compound & symmetry & case & method & mean interatomic distance between bromine and its 2 nearest neighbouring atoms [angstrom] \\
\hline
CsSnClIBr & No. 47 & 2 + 2 superlattice & GGA-PBEsol & 3.051 \\